Calculations on rhombohedral Zn4CdTe5 (R3m) with DFT (r2SCAN) (remark: without LO-TO splitting) yield a highest-frequency Γ mode without LO–TO splitting of 196 cm^-1.
Calculations on rhombohedral AuRb3C4N4 (R3c) with DFT (r2SCAN) yield a minimum optical phonon frequency ω_min at the Γ point (imaginary modes negative) of 22.95 cm^-1, a ⟨ε_∞⟩ of 2.531, an orientationally averaged refractive index in the long-wavelength limit of 1.591 and an optical birefringence (extraordinary minus ordinary) of -0.009.
With MS-B86bl, we obtain for V6RhSi (Pm-3) a formation energy of -0.40 eV/atom.
Calculations on tetragonal VLi2KSe4 (I-42m) with DFT (PBEsol) yield a C33 of 26.42 GPa, a C44 of 7.80 GPa, a maximum zone-centre vibrational frequency of the computational cell of 364.4 cm^-1, a ν (Hill average) of 0.334, a speed of sound (longitudinal, polycrystalline) of 3.243 km/s and a transverse acoustic velocity v_T in polycrystalline form of 1.618 km/s.
Calculations on tetragonal SnGe4C (I-4m2) (-0.75% biaxial strain in the (001) plane) with MS2 (remark: doubtful: the average over energy may be far from the value at the Fermi level itself, and can even change the other way) yield a DOS within ~0.2 eV of E_F of 0.186 states/eV per atom.
Calculations on hexagonal CuScMg (P-62m) (on the lattice of MgScRh) with DFT (r2SCAN) yield a ρ(300 K) of 36.1 uOhm cm.
Calculations on tetragonal CaCs2H2F2 (I4/mmm) (at 2 GPa) with BEEF-vdW (remark: without LO-TO splitting) yield a highest-frequency Γ mode without LO–TO splitting of 960 cm^-1.
With hybrid DFT (HSE06), we obtain for SnGe2SiO8 (P2/m) a calculated band gap of 3.90 eV.
Calculations on monoclinic Au2KCs3P2 (Pm) with DFT (r2SCAN) yield an orientationally averaged effective hole mass (harmonic average) of 1.298 m_e.
With r2SCAN-L, we obtain for cubic InPd2Ti (Fm-3m) an atomic volume of 16.7 Å³ per atom.
Calculations on trigonal Y2C (diyttrium carbide) (P-3m1) with DFT (r2SCAN) yield an ab-plane ρ × λ of 15.52 10⁻¹⁶ Ω m² and a ρ_0 × λ (∥ c) of 37.79 10⁻¹⁶ Ω m².
With DFT-LDA, we obtain for tetragonal SnCd3S4 (I-42m) (remark: doubtful: it includes the strain energy of another functional's geometry) a formation energy of -0.51 eV/atom.